Calculated properties

Formula  Space group  Case  Functional  Remark  Result
orthorhombic La2Ir2Cu(100)  Immm, no. 71  d_slab = 8.6 Å  optB88-vdW  doubtful: it includes the strain energy of another functional's geometry  surface energy σ 1.44 J/m^2
CdZn5S5Te  P3m1  neutral S vacancy (site 5 of 5), 36-atom cell  r2SCAN meta-GGA  -  theoretical widest band gap in the vicinity of the Fermi level 0.644 eV; theoretical highest occupied to lowest unoccupied eigenvalue gap 0.644 eV